- sphalerite-type cadmium telluride, Se at the Te position, 1 out of 16: GGA-PBE energy of substitution -0.26 eV
- cubic BaHfAl₄ [F4̄3m], Zr at the Hf position, 1 out of 4: GGA-PBE energy of substitution -0.49 eV
- rhombohedral silicon carbide [R3m], Ga at the Si position, biaxial ε∥ = -1% on (111), doping level 1/16: PBEsol+D3(BJ) (remark: doubtful: it includes the strain energy of another functional's geometry) energy of substitution 2.74 eV
- rhombohedral silica [R32], Al at the Si position, 1 out of 9: SevenNet-l3i5 (machine-learned potential) energy of substitution 2.06 eV
- cubic Ta₂NbIr [Fm3̄m], W at the Nb position, 1 out of 8: r²SCAN energy of substitution 0.42 eV
- RhIr3O8 [Cmmm], P substituting for O (site 2 of 3), 1 in 16: GGA-PBEsol energy of substitution 2.59 eV
- SnSiGe2 [P3m1], Bi substituting for Sn, 1 in 9: GGA-PBEsol energy of substitution 0.88 eV
- InNa3O2 [Pmmm], Pb substituting for In, 1 in 4: GGA-PBE energy of substitution -0.01 eV